DFT results

| crystal | system | method | remark | desorption energy of both gaseous products [eV] |
|---|---|---|---|---|
| α-cristobalite SiO2(101) with 2.4 OSiMe3 and 2.4 OH per nm² | etch step (*O)Si(CH3)3 + HF(g) + HF(g) → (*O)SiF(CH3)2 + CH4(g) + HF(g) (HF replacing CH3, with a second HF as the proton's relay), 1.63 nm² cell | ωB97M-V//r2SCAN+rVV10 | not checked against measurements; a better way to the gas may need less | 0.47 |